Calculated properties

crystal, symmetry, theory, result
La2Hf2Ta2N5, P-3m1, r²SCAN, theoretical bandgap energy 0.0 eV
Cd1 K1 Li1 Te2, #119, r2SCAN+rVV10, cell volume per atom 31 Å^3/atom
KAg2MoF6, R-3, r2SCAN+U, theoretical bandgap energy 1.9 eV
Br6 Rb1 Sb1, #148, HSE, theoretical lowest direct bandgap 2.00 eV